Simulation summary

Q: What does SevenNet-l3i5 (machine-learned potential) give for NbTaLi2Se6 (R-3)?
A: The volume is 21.9 Å³/atom.

Task: estimate the MACE-MPA-0 (machine-learned potential) result for Pd3Pt2NiGe3 (Pm).
Answer: energy of formation -0.46 eV/atom